DFT results

Cu₂HgSnS₂Te₂ (space group C2)
functional: HSE12
DOS near EF (about ±0.4 eV): 0.005 states/eV per atom

WAl₃ (space group Pmm2), Ta_W, substituted fraction x = 1/8
functional: PBEsol
DOS near EF (about ±0.4 eV): 0.352 states/eV per atom

NiAs-type ScTe (space group P63/mmc), W substituting for Sc, 1 in 24
functional: r²SCAN
DOS near EF (about ±0.4 eV): 0.754 states/eV per atom

LaIrCoP₂ (space group I-4m2), Ir_La×, 25-atom host supercell
functional: r²SCAN
DOS near EF (about ±0.4 eV): 0.540 states/eV per atom

4Hc-TaSe₂
functional: optB88-vdW
DOS near EF (about ±0.4 eV): 0.673 states/eV per atom

Mo₃SnS₆Se₂ (space group P3m1), V_Mo× (site 3 of 3), 36-atom host supercell
functional: SG4
DOS near EF (about ±0.4 eV): 0.261 states/eV per atom

ZrCo₃B₂ (space group R-3m)
functional: r²SCAN+SOC
DOS near EF (about ±0.4 eV): 0.500 states/eV per atom

MgSc₂CSb (space group P2/m), Cl_C, substituted fraction x = 1/6
functional: PBEsol
DOS near EF (about ±0.4 eV): 0.605 states/eV per atom